Al(CH3)3Cl adsorbed on the Mo(111) surface
functional: RPBE//rev-vdW-DF2
remark: the same calculation in rev-vdW-DF2 missed its lab check; some starts fell apart, so it may be short-lived
E_form using solid Al and CH4, HCl and H2 gases as references: 0.00 eV